DFT results

Calculations on a slab model of the cubic ZrO2 (110) surface (Fm-3m, free-standing, 8 cation layers) (3 H2O adsorbed on each surface per 36 Å² cell) with r2SCAN+rVV10 (remark: not checked against measurements; the film left that phase as it relaxed, and what it became depends on the search; some molecules are loosely bound and turn easily; sensitive to the arrangement of H) yield a mean bond length of OH with 3 nearest-neighbour cations at the face of higher vacuum energy of 2.27 Å, a mean QTAIM charge of OH bonded to 3 cations at the surface with the higher vacuum energy level of -0.71 e and a mean Bader charge of H2O bound to no cations (at the face with the higher vacuum level) of 0.01 e.